Simulation summary

With HSE06+D3, we obtain for KBrF4 (I4/mcm) a theoretical band gap of 5.3 eV.